Within DFT-PBEsol, O₉SnSr₃Ti₂ [Cmmm, orthorhombic] (+0.8% biaxial strain in the (001) plane) is found to have a lattice constant a of 5.628 Å, a b of 16.90 Å, a lattice constant c of 3.944 Å, a crystal density of 5.501 g/cc, an average nearest-neighbor distance of 2.107 Å and a distance from titanium to the closest atom in its first coordination shell of 1.940 Å.
Within DFT-PBE, GaInO₃ II (at 6 GPa) is found to have an electron band mass of 0.20 mₑ.
Within DFT-PBEsol, InGaSb2 [P3m1] (+2% biaxial strain in the (0001) plane, other dimensions held) is found to have an average nearest-neighbor distance of 2.725 Å, a distance from indium to the closest atom in its first coordination shell of 2.804 Å and a d_max from In to its first coordination shell of 2.837 Å.
Ru₃Si [Fm3̄m, cubic] was studied in SevenNet-l3i5 (machine-learned potential), where its V/N equals 14 Å³ per atom.